First-principles data

r2SCAN gives Sc3Zr3NiTe2 (P-62m) an electrons per atom (filled shells, Te 5s) of 1.6, a band centre from the Fermi level (filled shells, Te 5s) of -12.78 eV, an electrons per atom (filled shells, Te 5p) of 4.4 and a band centre from the Fermi level (filled shells, Te 5p) of -4.64 eV.